Simulation summary

Ba2MgPd4Sb3 (P-4m2) by DFT (r2SCAN) → interband ε2 (3 eV) 7.5, interband ε2 (5 eV) 5.9
Ti2PbC MAX phase by DFT (r2SCAN) → interband ε2 (0.5 eV) 54, interband ε2 (0.75 eV) 28, interband ε2 (1 eV) 20, interband ε2 (1.25 eV) 20, interband ε2 (1.5 eV) 22, interband ε2 (2 eV) 16
Pt3Ga2Sn (P21/m) by DFT (r2SCAN) → interband ε2 (0.5 eV) 60, interband ε2 (0.75 eV) 51, interband ε2 (1 eV) 37, interband ε2 (1.25 eV) 25, interband ε2 (1.5 eV) 18, interband ε2 (2 eV) 10
La3RhPd2In3 (P-62m) by DFT (r2SCAN) → interband ε2 (0.5 eV) 86, interband ε2 (0.75 eV) 38, interband ε2 (1 eV) 29, interband ε2 (1.25 eV) 23, interband ε2 (1.5 eV) 17, interband ε2 (2 eV) 14
Hf3ZrAg2 (P4mm) by DFT (r2SCAN) → interband ε2 (3 eV) 18, interband ε2 (5 eV) 6.5
MgAlF6 (Fm-3m) by DFT (r2SCAN) → interband ε2 (0.5 eV) 3.2, interband ε2 (0.75 eV) 1.9, interband ε2 (1 eV) 0.36, interband ε2 (1.25 eV) 0.19, interband ε2 (1.5 eV) 0.05, interband ε2 (2 eV) 0.28
RhPdSn2 (Pmc21) by DFT (r2SCAN) → interband ε2 (0.5 eV) 44, interband ε2 (0.75 eV) 30, interband ε2 (1 eV) 33, interband ε2 (1.25 eV) 26, interband ε2 (1.5 eV) 26, interband ε2 (2 eV) 20
Rh2Ga3 (I4/mmm) by DFT (r2SCAN) → interband ε2 (3 eV) 16, interband ε2 (5 eV) 14
Y4CuZn2Al (R-3m) by DFT (r2SCAN) → interband ε2 (3 eV) 14, interband ε2 (5 eV) 5.6
Ba2PtO4 (I4/mmm) by DFT (r2SCAN) → interband ε2 (0.5 eV) 0.08, interband ε2 (0.75 eV) 0.57, interband ε2 (1 eV) 0.69, interband ε2 (1.25 eV) 1.0, interband ε2 (1.5 eV) 1.9, interband ε2 (2 eV) 5.1
DyCdGa (P-62m) by DFT (r2SCAN) → interband ε2 (3 eV) 17, interband ε2 (5 eV) 6.8
SrRh2Al2 (P4/nmm) by DFT (r2SCAN) → interband ε2 (0.5 eV) 74, interband ε2 (0.75 eV) 45, interband ε2 (1 eV) 39, interband ε2 (1.25 eV) 35, interband ε2 (1.5 eV) 27, interband ε2 (2 eV) 17